## Ag$_2$PO$_4$ in Fddd, point defect S$_\text{P}$, 1 in 6
DFT-LDA results
near-Fermi-level density of states (DOS, window half-width ≈ 0.4 eV): 0.333 states/eV per atom

## Ag$_8$Sn$_3$(100) slab in C2/m, 4.5 Å film
TASK results
near-Fermi-level density of states (DOS, window half-width ≈ 0.2 eV): 0.354 states/eV per atom

## CoPtNi$_2$(100) slab in I4/mmm, 5.4 Å film
EAM (force field) results
surface formation energy: 2.35 J/m2

## V$_2$MoIr in Fm-3m, point defect Pt$_\text{Ir}$, 1 in 8
HSE06 hybrid DFT results
energy of substitution: 0.60 eV